We ran r2SCAN with HSE06 band edges on substitutional Mg on the Cu site (Mg_{Cu}) in nowackiite (Cu6Zn3As4S12) (crystallographic site 9b, atomic coordinates (0.04, 0.59, 0)) (remark: further charges may be stable) and found that its (+/−) CTL above the VBM is 1.01 eV and its (+/−) CTL below the CBM is 0.63 eV.
We ran r²SCAN on the TiSn7O16(010) surface (Immm, no. 71) (outermost layer 4 O, subsurface TiSn7O8) and found that its E − E_VBM of occupied surface states is 0.42 eV, its energy of the lowest unoccupied surface state below the CBM is 0.20 eV and its azimuthally averaged tensile surface stress is 0.7 N/m.
We ran r²SCAN on the AgCuHgGeS4(101) surface (I-4, no. 82) (outermost layer a half layer of Hg, subsurface S, from the bulk band edges) and found that its IP is 5.27 eV.
We ran HSE06 on the Sr2ScSbO6(001) surface (P21/c, no. 14) (outermost layer 2 O, subsurface ScSb, from the bulk band edges) and found that its electron affinity is 1.06 eV.
When HgBiSb (I4mm, no. 107) is calculated with r2SCAN+rVV10, the calculated monolayer band gap is 0.00 eV.
We ran r2SCAN with HSE06 band edges on substitutional Ti on the Ta site (Ti_{Ta}) in wolframite-type gallium orthotantalate (remark: further charges may be stable) and found that its N_unpaired (q = +3) is 0.00, its N_unpaired (q = 0) is 1, its N_unpaired (q = -1) is 0.00 and its N_unpaired (q = -2) is 1.
When Au2Bi (Fd-3m, no. 227) is calculated with r²SCAN, the d_NN(Au–Au) is 2.84 Å and the shortest Au–Bi distance is 3.33 Å.
We ran r2SCAN with HSE06 band edges on substitutional Cl on the O site (Cl_{O}) in Ge(SeO3)2 (P21/c, no. 14) (atomic position 4e: 0.29, 0.71, 0.59) and found that its N_unpaired (q = +1) is 0.00, its N_unpaired (q = 0) is 1 and its N_unpaired (q = -1) is 0.00.